Computed values

We ran DFT (LDA) on SnGeS4 [Pc, no. 7] (remark: doubtful: it includes the strain energy of another functional's geometry) and found that its E_mix (ref. SnS2 and GeS2, both Pna21) is -5.065 meV atom⁻¹.

When SnGe3S8 [P1, no. 1] is calculated with DFT-HSE06 (remark: doubtful: it includes the strain energy of another functional's geometry), the E_mix (ref. SnS2 and GeS2, both Pna21) is -0.997 meV atom⁻¹.